{"compound": "orthorhombic ZrW2MoS8", "space_group": "Pmm2", "method": "HSE06+D3(BJ)", "density of states within about 0.4 eV of the Fermi level [states/eV per atom]": 0.152}
{"compound": "NiAs-type CoSb", "system": "(11-20) facet, 5.7 Å thick film", "method": "HSE06", "remark": "doubtful", "work function [eV]": 4.66}
{"compound": "CoPdB2", "space_group": "P21/c", "method": "r2SCAN", "density of states within about 0.4 eV of the Fermi level [states/eV per atom]": 0.443}
{"compound": "triclinic Ca2NiTe4O10Cl2", "space_group": "P-1", "system": "neutral chlorine self-interstitial, 38-atom supercell", "method": "MS-B86bl", "net spin moment of the cell [μB]": 3, "largest spin moment on one atom [μB]": 1.589}
{"compound": "cubic Fr2NaFeCl6", "space_group": "Fm-3m", "system": "substitutional titanium on the iron site, 1/4 substitution", "method": "SCAN0", "calculated gap between filled and empty levels [eV]": 1.455, "net spin moment of the cell [μB]": 14, "largest spin moment on one atom [μB]": 4.034}
{"compound": "SrSnGeO5", "space_group": "C2/c", "system": "Pb substituting for Sn, 1 in 4", "method": "HSE06", "substitution energy [eV]": 2.87}
{"compound": "monoclinic Ca4PBr5", "space_group": "C2/m", "system": "substitutional antimony on the phosphorus site, 1/4 substitution", "method": "r2SCAN", "substitution energy [eV]": 0.94}
{"compound": "Ag2CdSnSe4", "space_group": "I-42m", "system": "Te substituting for Se, 1 in 20", "method": "mBEEF", "remark": "doubtful: it includes the strain energy of another functional's geometry", "substitution energy [eV]": 0.22}
{"compound": "trigonal TaMoAs2", "space_group": "P-3m1", "system": "(10-10) facet, 11.5 Å thick film", "method": "r²SCAN+SOC", "density of states within about 0.2 eV of the Fermi level [states/eV per atom]": 0.516}
{"compound": "Rb4IrO4", "space_group": "C2/m", "method": "SOGGA", "largest spin moment on one atom [μB]": 1.583}
{"compound": "hexagonal CaCuAs", "space_group": "P-6m2", "system": "neutral calcium monovacancy, 24-atom supercell", "method": "TASK", "density of states within about 0.4 eV of the Fermi level [states/eV per atom]": 0.224}
{"compound": "Mn2CoAl", "space_group": "F-43m", "system": "W substituting for Co, 12.5% W", "method": "PBEsol", "remark": "doubtful", "net spin moment of the cell [μB]": 13.09, "largest spin moment on one atom [μB]": 2.467}
{"compound": "cubic NiAsS", "space_group": "P213", "system": "neutral sulfur on the nickel site, 24-atom supercell", "method": "HSE06", "density of states within about 0.4 eV of the Fermi level [states/eV per atom]": 0.356}
{"compound": "trigonal TiPt4Se10", "space_group": "P-3m1", "system": "substitutional bismuth on the platinum site (site 1 of 2), 1/12 substitution", "method": "HISS", "density of states within about 0.4 eV of the Fermi level [states/eV per atom]": 0.125}
{"compound": "HfPd2Sn", "system": "(110) slab, thickness ≈ 9 Å, Mg substituted for the outermost Hf", "method": "r2SCAN", "work function [eV]": 4.40}
{"compound": "tetragonal Pd9Sn2Bi", "space_group": "P4/mmm", "system": "neutral tin on the palladium site (site 3 of 4), 24-atom supercell", "method": "r²SCAN+SOC", "density of states within about 0.4 eV of the Fermi level [states/eV per atom]": 0.507}
{"compound": "triclinic Pt2Cu13", "space_group": "P-1", "system": "(100) facet, 10.6 Å thick film", "method": "r²SCAN+SOC", "density of states within about 0.2 eV of the Fermi level [states/eV per atom]": 0.353}
{"compound": "rhombohedral Y2SnN", "space_group": "R-3m", "method": "r2SCAN", "lattice constant a [Å]": 3.550, "lattice constant c [Å]": 22.83, "density [g/cm³]": 6.207, "mean distance to the nearest neighbour [Å]": 2.633, "shortest distance between two atoms [Å]": 2.436}
{"compound": "Rh4Pd", "system": "(001) slab, ≈14-Å-thick layer, film plane {110} in the underlying cubic frame", "method": "PBEsol", "density of states within about 0.2 eV of the Fermi level [states/eV per atom]": 1.648}
{"compound": "tetragonal Pb3Sn2SSe4", "space_group": "I4/mmm", "system": "(100) facet, 4.2 Å thick film", "method": "PBEsol", "surface energy [J/m²]": 0.25}
{"compound": "tetragonal La2Rh4Ga3Al", "space_group": "P-4m2", "system": "neutral rhodium monovacancy (site 3 of 3), 30-atom supercell", "method": "PBEsol", "density of states within about 0.4 eV of the Fermi level [states/eV per atom]": 0.578}
{"compound": "Rb4KH5", "space_group": "R-3m", "system": "Ba substituting for Rb (site 2 of 2), 1 in 12", "method": "SevenNet-0 (machine-learned potential)", "substitution energy [eV]": -1.26}
{"compound": "rhombohedral CdSn2As2", "space_group": "R-3m", "system": "substitutional magnesium on the cadmium site, x_Mg = 14.3%", "method": "TPSS", "density of states within about 0.4 eV of the Fermi level [states/eV per atom]": 0.310}
{"compound": "hexagonal La3Pt2In3", "space_group": "P-62m", "method": "optB88-vdW", "density of states within about 0.4 eV of the Fermi level [states/eV per atom]": 0.650}
{"compound": "cubic MnRuNiGa", "space_group": "F-43m", "system": "(110) facet, 8.3 Å thick film", "method": "MACE-MPA-0 (machine-learned potential)", "surface energy [J/m²]": 1.71}
{"compound": "cubic CrRh3", "space_group": "Pm-3m", "system": "(311) facet, 6.8 Å thick film", "method": "PBEsol", "surface energy [J/m²]": 2.98}
{"compound": "monoclinic NbWMo", "space_group": "C2/m", "system": "(100) facet, 7.8 Å thick film", "method": "r2SCAN", "mean distance to the nearest neighbour [Å]": 2.638, "distance between the film's outermost nuclei [Å]": 6.409, "shortest distance between two atoms [Å]": 2.511}
{"compound": "ilmenite-type ZnGeO3", "method": "SevenNet-0 (machine-learned potential)", "formation energy [eV per atom]": -1.59}
{"compound": "orthorhombic YCu3Al2", "space_group": "Cmmm", "system": "neutral copper monovacancy (8-fold site), 36-atom supercell", "method": "PBEsol", "density of states within about 0.4 eV of the Fermi level [states/eV per atom]": 0.419}
{"compound": "orthorhombic SnGeTe3", "space_group": "Ima2", "system": "(010) facet, 6.3 Å thick film", "method": "HSE12", "work function [eV]": 5.13}
{"compound": "tetragonal Fe3Pt4Ni5", "space_group": "P-4m2", "system": "neutral nickel on the iron site (next to 6 Ni and 6 Pt), pure-element reservoirs, 48-atom supercell", "method": "PBEsol", "formation energy [eV]": 0.24}
{"compound": "D019 Ti3In", "system": "substitutional gallium on the indium site, 1/6 substitution", "method": "r²SCAN+D3(BJ)", "density of states within about 0.4 eV of the Fermi level [states/eV per atom]": 1.072}